At the DFT (r2SCAN) level, a Ga atom (bonded to 4 O; 3.77 Å from the defect) at interstitial H (charge +1; as a hydroxyl; nearest metals Ga at 2.5 Å, Zn at 2.5 Å, Zn at 2.7 Å, Ga at 2.7 Å and Ga at 2.8 Å) in InGaZnO$_4$ in the amorphous phase (remark: not checked against measurements; a learned potential made the glass; includes a lasting rearrangement of the glass; without the cell's charged background, about 0.2 eV higher per unit of positive charge; with the core hole its sign may differ) shows a Ga 1s binding energy shift in the initial-state approximation, relative to the Ga mean in the pristine film of 0.09 eV and an initial-state Ga 1s core-level binding energy shift relative to the same atom in the defect-free structure of 0.10 eV.